Simulation summary

RhAs2 (rhodium arsenide) in P2_1/c; PET-OMAD-S (machine-learned potential) (remark: without LO-TO splitting); highest phonon wavenumber at q = 0 (without LO–TO splitting) 290 cm-1
Ca-Mg-Cu compound CaMgCu in I4mm; PET-OMat-S (machine-learned potential) (remark: without LO-TO splitting); highest phonon wavenumber at q = 0 (without LO–TO splitting) 237 cm-1
ordered In0.8Ga0.2Sb in R3m; PBEsol (remark: without LO-TO splitting); highest phonon wavenumber at q = 0 (without LO–TO splitting) 203 cm-1
Mg5O2Te3 in I-4m2; r2SCAN+D4 (remark: without LO-TO splitting); highest phonon wavenumber at q = 0 (without LO–TO splitting) 477 cm-1
Al3In5P5As3 in P3m1; PBEsol (remark: without LO-TO splitting); highest phonon wavenumber at q = 0 (without LO–TO splitting) 427 cm-1
Ca2SiTe4 in I-42m; GAM (remark: without LO-TO splitting); highest phonon wavenumber at q = 0 (without LO–TO splitting) 349 cm-1
K2AgF3 (potassium silver fluoride) in Immm; PET-MAD-S 1.6 (machine-learned potential) (remark: without LO-TO splitting); highest phonon wavenumber at q = 0 (without LO–TO splitting) 251 cm-1
Ga2In2N3As in Pmm2; PET-OMat-S (machine-learned potential) (remark: without LO-TO splitting); highest phonon wavenumber at q = 0 (without LO–TO splitting) 532 cm-1